Computed values

[GGA-PBE] Ag deposited at 428 K and 100 ML/s on Pd(100) under +2% strain: step-edge descent barrier = 0.493 eV
[GGA-PBE] Al/Al(100) (ε = −2%, T = 240 K, F = 0.5 ML/s): step-edge descent barrier = 0.563 eV
[VASP (PBE)] Au on Pd(100), at 350 K and 0.05 ML/s: step-edge descent barrier = 0.497 eV, log₁₀ of the island density N in cm⁻² = 12.44, fraction of the seed layer still exposed at 1 ML = 2.19 %, fraction of atoms exchanged into the seed layer = 0.0 %